Simulation summary

Formula & Space group & System & Functional & Limiting carrier injection barrier from rutile TiO2 (HSE06) [eV] & HSE06 valence band offset Ev(rutile TiO2) − Ev(material) [eV] & HSE06 conduction band minimum of the most stable surface referenced to the rutile TiO2 CBM [eV] \\
\hline
As3Ga2InTeZn & Pc, No. 7 & (010) surface plane & band alignment (HSE06, as a correction to r2SCAN+rVV10) & -3.14 & -3.14 & 0.92 \\